Within r2SCAN, orthorhombic TiV$_2$Si$_6$ in #21 is found to have a mean atomic volume of 13.0 Å³ per atom.
Within PBEsol, the (11-20) surface of Sr2AuN in R3m (3.8 Å film) is found to have a surface energy per unit area of 0.54 J/m^2.
Within r2SCAN, a Ge-on-Al substitution (Ge$_\text{Al}$) (site 2 of 2) in tetragonal AgCu$_{15}$Al$_4$ in #123 (x_Ge = 25%) (remark: doubtful: the k-mesh, or the interpolation on it, may be too coarse) is found to have a lattice parameter a of 3.682 Å and a c-axis lattice parameter of 18.15 Å.
Within rVV10, a freestanding sheet of hexagonal SnAt$_2$ in #186 (2-layer-thick film) is found to have a cleavage energy E$_{cl}$ of 0.31 J/m^2.
monoclinic TaNbPdS$_6$ in #8 was studied in r2SCAN+D3(BJ), where its density equals 5.469 g/cm3, its ⟨d$_{NN}$⟩ equals 2.399 Å, its lattice parameter a equals 11.82 Å, its b-axis length equals 3.277 Å, its c-axis lattice parameter equals 9.953 Å and its interaxial angle β in the conventional cell equals 115.5 degrees.
Within PBEsol, monoclinic gallium orthotantalate (100) in #12 (film thickness 18.0 Å) is found to have an ionization energy of 4.66 eV.
Within MS1, tetragonal ordered ScTa$_{0.5}$Nb$_{0.5}$Pd$_6$ in #139 (remark: doubtful: it includes the strain energy of another functional's geometry) is found to have a formation energy of -0.73 eV per atom.
monoclinic Fe$_2$S$_3$N in #6 was studied in PBEsol, where its mixing energy relative to FeN$_2$ and FeS$_2$ in the Pnnm structure equals 217.1 meV/atom, its Poisson's ratio (Voigt–Reuss–Hill average) equals 0.220, its polycrystalline longitudinal sound velocity equals 8.342 km s⁻¹, its polycrystalline transverse sound velocity equals 4.999 km s⁻¹ and its Debye temperature derived from elastic moduli equals 728.2 K.
A Cr-on-W substitution (Cr$_\text{W}$) (site 1 of 2) in tetragonal TiW$_4$Si$_{10}$ in #139 (x_Cr = 25%) was studied in optPBE-vdW, where its density of states N(E) averaged over approximately E$_F$ ± 0.4 eV equals 0.219 states/eV per atom.
A freestanding sheet of InCrS$_3$ was studied in LDA, where its ionization energy equals 6.12 eV.
monoclinic ordered Mg$_{0.25}$Cd$_{0.5}$Zn$_{0.25}$Te in #8 was studied in HSE06, where its lattice parameter a equals 7.862 Å, its b-axis length equals 4.542 Å, its c-axis lattice parameter equals 14.95 Å, its density equals 5.134 g/cm3, its ⟨d$_{NN}$⟩ equals 2.761 Å and its average distance between Mg and its 4 nearest neighbours equals 2.788 Å.
A neutral Ga vacancy (V$_\text{Ga}$) in cubic IrPdCuGa in #216 (supercell of 32 atoms) was studied in HSE06, where its density of states N(E) averaged over approximately E$_F$ ± 0.4 eV equals 0.396 states/eV per atom.
Within r2SCAN, tetragonal NbMo$_2$ (001) in #139 (film thickness 14.3 Å) is found to have a density of states N(E) averaged over approximately E$_F$ ± 0.2 eV of 1.118 states/eV per atom.
A neutral In vacancy (V$_\text{In}$) (next to 2 Al and 10 In) in cubic ordered In$_{0.875}$Al$_{0.125}$ in #225 (in the aluminum-rich limit, using a cell of 32 atoms) was studied in HSE06 (remark: doubtful: it includes the strain energy of another functional's geometry), where its defect formation enthalpy ΔH$_f$ equals 0.10 eV.
Within PET-OMAD-S (machine-learned potential), rhombohedral TaSi$_6$C$_7$ in #160 is found to have an elastic constant C$_{44}$ of 55.12 GPa and a Poisson's ratio (Voigt–Reuss–Hill average) of 0.282.
A Zn-on-Cu substitution (Zn$_\text{Cu}$) in L12 AuCu$_3$ (1 of 24 replaced) was studied in PBEsol, where its density of states N(E) averaged over approximately E$_F$ ± 0.4 eV equals 0.302 states/eV per atom.
Within BLYP, tetragonal Ni$_2$AuZn (100) in #119 (film thickness 5.6 Å) (remark: doubtful) is found to have a work function Φ of 4.34 eV.
A Mo-on-Nb substitution (Mo$_\text{Nb}$) in tetragonal TiNbSn$_4$ in #140 (1 of 4 replaced) was studied in r2SCAN, where its substitution energy E$_{sub}$ equals 0.21 eV.
rhombohedral YScN$_2$ (10$\bar{1}$0) in #166 (film thickness 4.8 Å) was studied in PET-MAD-S 1.6+D3(BJ) (machine-learned potential), where its surface energy per unit area equals 3.33 J/m^2.
Within r2SCAN+SOC, a neutral Au vacancy (V$_\text{Au}$) in tetragonal BaAu$_2$O$_2$ in #141 (supercell of 30 atoms) is found to have a calculated widest band gap in the vicinity of the Fermi level of 2.028 eV and a calculated HOMO-LUMO energy gap ΔE$_{HL}$ of 0.000 eV.
A Ga-on-Zn substitution (Ga$_\text{Zn}$) in orthorhombic BaCaZnS$_3$ in #63 (1 of 6 replaced) was studied in PBEsol, where its substitution energy E$_{sub}$ equals 1.07 eV.
A freestanding sheet of monoclinic CaOBr in #12 (3-layer-thick film) was studied in LDA (remark: doubtful), where its CBM effective mass equals 0.94 m_0.
Within HSE06, an Ag-on-Cd substitution (Ag$_\text{Cd}$) in orthorhombic ordered Cd$_{0.4}$Zn$_{0.6}$O in #44 (1 of 6 replaced) (remark: doubtful: it includes the strain energy of another functional's geometry) is found to have a substitution energy E$_{sub}$ of 3.22 eV.
Within MACE-MPA-0+D3(BJ) (machine-learned potential), Bi substituting for Si (site 2 of 2) in PdSi3P4 in I-42m (1 in 12) is found to have a substitution energy E$_{sub}$ of 1.37 eV.
Within BEEF-vdW, tetragonal CaNiSi$_3$ (100) in #107 (film thickness 8.1 Å) is found to have a work function Φ of 4.28 eV.
orthorhombic ordered Mg$_{0.5}$Zn$_{0.5}$O (100) in #51 (film thickness 6.4 Å) was studied in HSE06, where its ⟨d$_{NN}$⟩ equals 2.096 Å, its distance between the top and bottom atomic planes of the slab equals 4.299 Å and its smallest interatomic separation equals 2.058 Å.
monoclinic In$_5$GaAs$_2$Sb$_4$ in #6 was studied in PBEsol, where its lattice parameter a equals 7.063 Å, its b-axis length equals 4.071 Å and its c-axis lattice parameter equals 10.43 Å.
Within HSE06+D3(BJ), a Ta-on-Ru substitution (Ta$_\text{Ru}$) in monoclinic ruthenium diselenide in #12 (1 of 12 replaced) is found to have a calculated widest band gap in the vicinity of the Fermi level of 0.433 eV and a calculated HOMO-LUMO energy gap ΔE$_{HL}$ of 0.000 eV. When undoped RuSe2 (Pa-3) is measured, the band gap is 0.9 eV.
Within r2SCAN, a Po-on-Te substitution (Po$_\text{Te}$) in a sheet of Ti$_2$TeSe$_6$ (1 of 5 replaced) is found to have an ionization energy of 5.64 eV.
Within r2SCAN+SOC, tetragonal VAu$_3$ (100) in #129 (film thickness 7.8 Å) is found to have a density of states N(E) averaged over approximately E$_F$ ± 0.2 eV of 0.555 states/eV per atom.
Within optB88-vdW, a neutral Te vacancy (V$_\text{Te}$) (site 2 of 3) in orthorhombic ordered Mg$_{0.25}$Hg$_{0.75}$Te in #31 (32-atom supercell, elemental reference states) (remark: doubtful: it includes the strain energy of another functional's geometry) is found to have a defect formation enthalpy ΔH$_f$ of 1.28 eV.
A Mn-on-W substitution (Mn$_\text{W}$) in hexagonal NbWIr$_6$ in #187 (1 of 6 replaced) was studied in r2SCAN, where its lattice parameter a equals 5.523 Å, its c-axis lattice parameter equals 4.424 Å, its average bond length at the dopant site (12 nearest neighbors) equals 2.768 Å and its atomic volume change ΔΩ/Ω$_0$ equals -0.099 %.